DFT results

| Crystal | Space group | System | Method | Remark | Enthalpy of formation [eV atom⁻¹] |
|---|---|---|---|---|---|
| Au2C2N2SeS | Pm | - | PBEsol+D3(BJ) | doubtful: it includes the strain energy of another functional's geometry | 0.6 |
| hafnium zirconium titanium oxide HfZrTiO6 | I4mm | - | RPA@r2SCAN | - | -3.4 |
| lead bismuth telluride PbBiTe3 | P21/m | - | SCAN | doubtful: it includes the strain energy of another functional's geometry | -0.2 |
| titanium chromium carbide Ti2Cr2C3 | R3m | - | mBEEF | doubtful: it includes the strain energy of another functional's geometry | -0.3 |
| Sn5Se4Te | Immm | - | SCAN | doubtful: it includes the strain energy of another functional's geometry | -0.3 |
| silver germanide Ag5Ge | C2/m | - | GGA-PBEsol | - | 0.0 |
| ordered WS1.5Se0.5 | R3m | R3m atomic arrangement with 15% mixed pairs | rVV10 | - | -0.8 |
| Fe-Co-Pt compound FeCo3Pt | P21/m | - | HSE06 | doubtful: it includes the strain energy of another functional's geometry | -0.2 |
| Sc2BiSbS6 | Cm | - | LDA | doubtful: it includes the strain energy of another functional's geometry | -1.2 |
| TaMo3Se3Te5 | P3m1 | - | optB88-vdW | doubtful: it includes the strain energy of another functional's geometry | -0.3 |
| gold cadmium indium selenide AuCd2InSe4 | I-42m | - | r²SCAN | - | -0.6 |
| barium molybdenum tungsten selenide BaMoW2Se3 | P21/m | - | SevenNet-0 (machine-learned potential) | - | -0.8 |
| Hf2Se | P63/mmc | - | r²SCAN | - | -0.9 |
| Al2P2SnO8 | P-3 | - | rev-vdW-DF2 | - | -1.9 |
| Mg2BeS2Te | Cmc21 | - | GGA-PBEsol | - | -1.1 |
| strontium lead sulfide Sr4PbS5 | I4/m | - | HSE06 | - | -2.0 |